When a surface F atom (bonded to C of the adsorbate; 1.7 Å above the adsorbate-free surface's top heavy atom) beside reacted CH2 (turned into CH2F (with F from the slab, on Al)) on fluorinated α-Al$_2$O$_3$(0001) (15.3 bridging F/nm²) (surface coverage 0.73 nm⁻²) is calculated with r²SCAN on r²SCAN+rVV10 geometries (remark: other products may be lower), the net Bader charge of the fluorine atom in the ground state is -0.65 e and the Bader charge of F with the core hole (hole charge included) is 0.07 e.
We ran r²SCAN+rVV10 on the band of the bend of OH bonded to Si (mixed with the Si-O stretch of OH bonded to Si; motion of the slab's own bonds; one mode per cell) at the reacting site before the step O-H* + Hf(NEt2)4 → O-Hf(NEt2)3* + HNEt2 on SiO$_2$(101) (α-cristobalite, 4.9 single silanols/nm²) (lateral cell size 1.6 nm²) (remark: not checked against measurements) and found that its absolute IR intensity A per cell (E-field perpendicular to the surface) is 2.2 km/mol.
We ran HSE06 on the Zr$_{Al}$-Sc$_{Al}$ complex in 2H-AlN (charge -1, spin 1, about Cs symmetry, nucleus: Sc with 4 N at 2.07 to 2.13 Å, part of the defect, 2.79 Å from the atom with the most spin) (remark: transition-metal guests' couplings missed their lab check; the orbital term is left out, and may be large) and found that its isotropic component of the ⁴⁵Sc hyperfine interaction is 0.11 MHz and its b(⁴⁵Sc) (where A$_∥$ = a + 2b) is 7.23 MHz.
When the H$_{i}$-Vac$_{B}$ complex in cubic BAs (space group #216) (C3v-symmetric defect, net charge 0) is calculated with HSE06 at r²SCAN's lattice, the H–As bond length at the defect (64-site supercell, single k-point) is 1.510 angstrom.
We ran TASK on an O vacancy with added H near the interface of amorphous HfO2 on amorphous InGaZnO4 (0.8 Å into the amorphous InGaZnO4 from interface 1) (remark: one site in one model; the glass itself may hold the carrier; the passivant doesn't stay bonded at the defect; includes a wider rearrangement of the stack; the same calculation in HSE06 missed its lab check) and found that its (+3/+1) charge transition level above the VBM of amorphous InGaZnO$_4$ is 2.44 eV.
When S randomly substituted for Al in NiAl (space group #221) (mean over directions with stationary atoms, defect-to-lattice-site ratio 11.8:100, or 24% of the aluminum positions) is calculated with r²SCAN + Kubo-Greenwood on PBEsol geometries (remark: the lattice partly rebuilt itself on relaxing; not fully relaxed), the ρ$_0$ is 133 μΩ-cm and the ratio of residual resistivity ρ$_0$ to defect content is 11 μΩ cm per % of sites.
We ran rev-vdW-DF2 on the reaction Ru(C6H6)(chd)* → Ru(cyclo[CH2CHCHCHCHCH])(C6H6)* + H* on Al-terminated RuAl(100) precovered with 22.3 Ru per nm² (1.61 nm² cell, chd: 1,3-cyclohexadiene) (remark: the barrier may be far too high, as the path may not begin at the reactant's lowest pose; the saddle has no imaginary mode on a rigid slab; the program warned about an electronic state; the search may have missed a lower arrangement of the layer; DFT didn't follow the whole path) and found that its C-H separation at the saddle point for the dissociating bond is 1.11 angstrom, its net Bader charge of the adsorbate at the transition state is -0.69 e and its ZPE correction to E$_a$,fwd is 0.01 eV.
When the reaction SiHCl3* → SiCl3* + H* on Ni/Si-terminated NiSi(010) (axes b < a < c) is calculated with harmonic transition-state theory on RPBE//rev-vdW-DF2 (remark: the reactant is unbound in this method, so this means little), the log₁₀ of the forward rate constant k$_f$ (s⁻¹) at 200 °C is 12.6, the log₁₀ of the forward rate constant k$_f$ (s⁻¹) at 300 °C is 12.6 and the log₁₀ of the forward rate constant k$_f$ (s⁻¹) at 400 °C is 12.6.
When the etch step *RuOCl2 + *Cl → RuOCl3(g) (the Ru is an adatom, and takes Cl from the terrace) on Cl-covered Ru(10$\bar{1}$0) (1.1 Cl atoms per nm² on the terrace) (lateral cell area of 0.92 nm²) is calculated with RPBE//r²SCAN+rVV10 (remark: not checked against measurements; its electronic state is in doubt; r2SCAN+rVV10's magnetism here may be an artefact; the open-shell product is less sure), the reaction energy with the separated products as the final state is 5.79 eV and the energy change on desorption of the gaseous product is 5.23 eV.
When the reaction Ir(MeCp)(chd)* → Ir(MeCp)* + chd* on Ir(211) (chd: 1,3-cyclohexadiene) is calculated with rev-vdW-DF2 (remark: this method missed its lab check; an adsorbate's ring lies on the surface, and has nearly left its metal; DFT didn't follow the whole path; an earlier saddle may be higher), the activation energy from the adsorbed reactant is 0.53 eV.
When a single Si vacancy in the near-interface region of Si$_4$O$_5$N$_2$ on (001)-oriented Si (depth in Si = 1.0 Å, relative to interface 1) is calculated with TASK (remark: one site in one model; one charge is only metastable; a nearby site is lower; a lower state of another sort isn't counted; the same calculation in HSE06 missed its lab check), the E$_t$ − E$_v$ (0/-1), Si is 1.15 eV and the E$_t$ − E$_v$ (-1/-2), Si is 1.24 eV.
We ran r²SCAN on HSE06 geometries on the Ca$_{Ga}$-Al$_{Ga}$ complex in wurtzite GaN (charge +1, spin 1, about C1 symmetry, nucleus: N with 3 Ga at 1.96 to 1.98 Å and 1 Ca at 2.26 Å, 3.84 Å from the atom with the most spin) (remark: in a test radical the isotropic part was over 25% off the all-electron value) and found that its isotropic part of the nitrogen-14 hyperfine tensor is 18.0 MHz and its ¹⁴N dipolar HFCC A$_{dip}$ (A∥ = A$_{iso}$ + 2A_dip) is 13.3 MHz.
We ran rev-vdW-DF2 on CHCHCHCHC* on Si-terminated HfSi(210) (cell axes b < c < a) (remark: this method missed its lab check) and found that its reaction energy of formation from gaseous CH$_4$ and gaseous H$_2$ is 5.00 eV.
When the Vac$_{La}$-Ge$_{La}$ complex in A-type La$_2$O$_3$ (charge -1, spin 1/2, about C1 symmetry, nucleus: La with 7 O at 2.35 to 2.69 Å, 2.69 Å from the atom with the most spin) is calculated with DD-PBE0 on HSE06 geometries (remark: this charge is never the stable one; the isotropic part lacks core polarization), the A$_{iso}$(¹³⁹La) is -12.4 MHz and the anisotropic HF constant b of ¹³⁹La (defined by A∥ = a + 2b) is -1.40 MHz.
We ran PBEsol on rescaled r²SCAN geometries on interstitial P in Ni3Si (space group Pm-3m) (under 1 bar of P2, if no compound forms) (remark: not checked against measurements; the small cell strains the interstitial, raising its energy) and found that its log10 of the phosphorus solubility (atoms per host atom) at 100 °C is -27.4, its log10 of the phosphorus solubility (atoms per host atom) at 400 °C is -17.1 and its log10 of the phosphorus solubility (atoms per host atom) at 800 °C is -12.2.
When an O atom (bonded to 4 In; 3.34 Å from the defect) at interstitial H (charge -1; as a hydroxyl; nearest metals Zn at 2.5 Å, In at 2.7 Å, In at 2.9 Å, In at 2.9 Å and In at 3.1 Å) in amorphous In-Zn oxide (In:Zn = 5:1) is calculated with HSE06 on r²SCAN geometries (remark: such values missed their lab check; a learned potential made the glass; it may ionize in a larger cell; metals trap two of the electrons, and in HSE06 such forms are almost never as stable as charge +1; includes a lasting rearrangement of the glass), the ¹⁷O quadrupole coupling constant (C_Q) is 1.78 MHz.
We ran rev-vdW-DF2 on the reaction Rh(MeCp)(chd)* → Rh(cyclo[CH2CHCHCHCHCH])(MeCp)* + H* on Rh(111) precovered with 7.6 CO per nm² (1.57 nm² cell, chd: 1,3-cyclohexadiene) (remark: the barrier may be too high, as the path starts above the reactants' lowest state) and found that its C-H separation at the saddle point for the dissociating bond is 1.58 angstrom, its abs(ν$_{imag}$) at the TS, rigid slab is 563 cm^-1, its net Bader charge of the adsorbate at the transition state is 0.84 e and its ZPE correction to E$_a$,fwd is -0.10 eV.
We ran BEEF-vdW on rev-vdW-DF2 geometries on an ordered monolayer of the sulfonic acid C12H26O3S (R-SO3H → RSO3* + H*, R = dodecyl, H* on a surface anion) on bare (001)-oriented monoclinic ZrO$_2$ surface (2.48 molecules/nm², 2 per cell) (remark: this kind of calculation missed its lab check; such changes were mostly too negative; the surface may rebuild to a lower form; includes a rearrangement of the surface) and found that its work function change upon coating (vacuum level shift, no band bending) is -0.97 eV.
When an O vacancy in amorphous In-Ga-Zn oxide (In:Ga:Zn = 2:1:2) (161-atom sample no. 1) is calculated with r2SCAN (remark: a learned potential made the glass; not checked against measurements; the RPA puts such levels lower in energy), the defect level +2/0 below E$_C$ (positive = below the CBM), with each charge state at its minimum-energy site is -0.82 eV.
When the reaction O-H* + VCl4 → O-VCl3* + HCl (first ligand exchange) on hydroxylated monoclinic HfO2(-111), with 2.3 terminal OH and 2.3 bridging OH per nm² (1.31 nm² cell) is calculated with r²SCAN+rVV10 (remark: other bonds change too), the zero-point correction to ΔE$_{rxn}$, from the separated reactants to the separated products is -0.11 eV.
We ran r²SCAN+rVV10 on a polar Pca2_1 Hf$_{0.5}$Zr$_{0.5}$O$_2$(001) slab between the Ti faces of two TiN(111) electrodes shorted together (8 cation planes thick, ordered alloy, rock-salt TiN strained to fit the film, abrupt single-domain model, polarization counted from cubic fluorite, with 1 O removed for each outermost cation at its top interface) (remark: not checked against measurements; a band edge is near the Fermi level in r2SCAN+rVV10, so carriers may spill into the film; electrons in the film probably pin an interface's barrier; such voltages were far off in lab checks, mostly with the wrong sign) and found that its V$_{bi}$ at D = 0 (top electron barrier minus bottom) is -0.01 V.
We ran r2SCAN on cleavage on the (210) plane of Mo (space group Im-3m) (cut between atomic planes 0.70 Å apart) (remark: r2SCAN probably overstates the clean faces' magnetism) and found that its max. atomic magnetic moment (rigid opening displacement δ = 3.6 Å) is 0.67 μ_B and its maximum local magnetic moment at large rigid separation is 0.72 μ_B.
When an O atom (bonded to 2 In and 2 Ga; 3.27 Å from the defect) at an O vacancy holding one H (charge +1; as H on metal; the missing O was bonded to 1 In, 1 Ga and 1 Zn; nearest metals Ga at 1.7 Å, In at 2.0 Å, Zn at 3.2 Å, Ga at 3.2 Å and In at 3.7 Å) in amorphous multicomponent oxide with In, Ga and Zn cations in a mole ratio of 3:2:1 is calculated with LAK on r²SCAN geometries (remark: such values missed their lab check; a learned potential made the glass; includes a lasting rearrangement of the glass; the sign means little, as η is near 1), the ¹⁷O quadrupole coupling constant (C_Q) is -3.41 MHz.
When the P$_{Si}$-Mg$_{Si}$ complex in β-Si$_3$N$_4$ (charge +1, spin 1, about C1 symmetry, nucleus: Si with 4 N at 1.72 to 1.74 Å, 3.54 Å from the atom with the most spin) is calculated with DD-PBE0 on HSE06 geometries, the net unpaired spin inside the atomic Voronoi polyhedron is 0.000 electrons.